Calculated properties

According to HSEsol, the (110) surface of GaSn2Sb (I-42d) (4.5 Å film) has a theoretical E_gap of 0.00 eV.
At the MACE-MPA-0 (machine-learned potential) level, LiCd₂GaSeS₃ (Cm) shows a bulk modulus K of 42 GPa.
According to DFT (r2SCAN), the SrInSn₄(010) surface (Immm) (7.0 Å thin film) has a density of states within about 0.2 eV of the Fermi energy of 0.391 states/eV per atom.
At the mBEEF level, AuO (C2/c) shows a density of states within about 0.2 eV of the Fermi energy of 0.203 states/eV per atom.
At the HISS level, MgHg2S3 (Imm2) shows a theoretical minimum direct band gap of 1.924 eV.
According to DFT (PBEsol), the (100) surface of BaAuAgGe2 (I-4m2) (6.9 Å film) has a work function of 3.75 eV.
According to DFT (r2SCAN), a neutral Se-on-In antisite (site 7 of 8) in a sheet of In8Te2Se3S3 (32-atom cell) has a net magnetic moment of the simulation cell (spin only) of 1 μ_B and a maximum spin magnetic moment on a single atom of 0.335 μ_B.
According to HSE03+SOC, the W_Ta defect (14-fold site) in Ta₃Cu₂ (I4/mmm) (x_W = 16.7%) has a density of states within about 0.4 eV of the Fermi energy of 0.436 states/eV per atom.
At the DFT (r2SCAN) level, the Fᵢ[0] defect in Ba₂H₃I (P3̄m1) (24-atom supercell) shows a largest atomic shift in the host crystal of 2.344 Å.
According to DFT (r2SCAN), the Al_In defect (5-fold site) in In₃GeO₆ (Cmc2₁) (1/12 substitution) has a density of states within about 0.4 eV of the Fermi energy of 0.107 states/eV per atom.
According to hybrid DFT (HSE06), the As_Se defect (next to 6 Pb) in Pb₃Sn₂S₃Se₂ (Cm) (1/6 substitution) (remark: doubtful: the cells may differ in a second way, such as a distortion that only some of them made, so their differences needn't come from the stated change) has a theoretical max. energy gap near EF of 0.474 eV and a theoretical E_LUMO − E_HOMO of 0.000 eV.
According to DFT (PBEsol), the Oᵢ[0] defect in LaNiO₆At (P312) (27-atom supercell, elemental reference states) (remark: doubtful: the cell isn't fully relaxed) has a ΔEf of 1.39 eV.
According to DFT (PBEsol), Hf₃B₂ (P4/mbm) has an average volume per atom of 14.2 Å3/atom.
According to DFT (PBEsol), FePtCu₂ (I4̄m2) has an average volume per atom of 12.4 Å3/atom.
According to hybrid DFT (HSE06), Si substituting for Ge (site 2 of 3) in CaGeO3 wollastonite (P-1) (1 in 6) has a substitutional energy of -3.70 eV.
At the DFT (PBEsol) level, ordered CuIn₀.₂₅Ga₀.₂₅Al₀.₅S₂ (Amm2) shows an onset energy of strong light absorption (abs. coeff. 10/μm) of 2.254 eV, a reflectance at 589 nm of 26.45 %, a real refractive index (589 nm) of 3.050, an optical extinction coefficient at a wavelength of 589 nm of 0.430, a real refractive index (193 nm) of 2.364 and an optical extinction coefficient at a wavelength of 193 nm of 1.850.
According to DFT (r2SCAN), the (010) surface of Zr6FeCo5 (Cmmm) (13.3 Å film) has a mean NN distance of 2.695 Å, a slab thickness d between the centres of the outermost atoms of 11.39 Å and a minimum atomic pair distance r_min of 2.570 Å.
According to DFT (r2SCAN), the Ir_Cu defect in stannite-type copper cadmium tin selenide (1/8 substitution) (remark: doubtful: the moment doesn't fit the electron count, so bands are partly filled on this k-mesh) has a net magnetic moment of the simulation cell (spin only) of 1.037 μ_B and a maximum spin magnetic moment on a single atom of 0.467 μ_B.
According to r2SCAN+SOC, the LaPtBN(100) surface (P4/nmm) (5.7 Å thin film) (remark: doubtful: it includes the strain energy of another functional's geometry) has a specific surface energy of 1.70 J m-2.
According to DFT (PBEsol), the Sn_As defect in SrZrAs₂O₈ (C2/m) (1/6 substitution) has a net magnetic moment of the simulation cell (spin only) of 1 μ_B and a maximum spin magnetic moment on a single atom of 0.566 μ_B.
According to DFT (PBEsol), ordered In₁.₅Al₀.₅NP (Cm) (remark: doubtful: it relaxed to a cell whose proportions differ from the given one's by over 8%) has a theoretical E_gap of 0.00 eV.
According to DFT (r2SCAN), the Pb_Si defect in LaV₂Si₂C (P4/mmm) (1/8 substitution) has an a-axis lattice constant of 4.099 Å, a lattice constant c of 5.685 Å, a mean dopant-site bond length (CN = 5) of 2.722 Å and a relative change in mean atomic volume of 3.043 %.
At the PBEsol+DMFT level, the Si_C defect (2-fold site) in K₃CuC₄N₄ (R3c) (1/8 substitution) shows a largest persistent d-electron local moment in the paramagnet of 0.004 μ_B and a max. d-shell μ_inst of 0.418 μ_B.
At the HSEsol level, the (100) surface of CdZn2SeTe2 (I-4m2) (8.6 Å film) shows a theoretical minimum direct band gap of 2.089 eV.